Computed values

HSE06+D3 gives a sheet of Bi2STeI2 in Pm, No. 6 (3L) a mean NN distance of 2.921 Å, a z_max − z_min of the atomic positions of 17.83 Å and an average spacing between neighboring layers of 6.998 Å.

DFT-r2SCAN gives the (110) surface plane of TiFe2Ga in Fm-3m, No. 225 (6.1 Å thick film) a mean NN distance of 2.488 Å, a slab thickness d between the centres of the outermost atoms of 4.409 Å and a shortest interatomic distance of 2.475 Å.

DFT-HSE06 gives the (010) surface plane of HgZn2S3 in Cmc21, No. 36 (10.2 Å thick film) a mean NN distance of 2.335 Å, a slab thickness d between the centres of the outermost atoms of 8.292 Å and a shortest interatomic distance of 2.225 Å.

DFT-HSE06 predicts that the (100) surface plane of Bi3SbS6 in Cmc21, No. 36 (10.9 Å thick film) has a mean NN distance of 2.524 Å, a slab thickness d between the centres of the outermost atoms of 9.924 Å and a shortest interatomic distance of 2.417 Å.